According to r2SCAN meta-GGA, SnCoFeHf (F-43m) has a net spin moment of 0.0 μB/atom.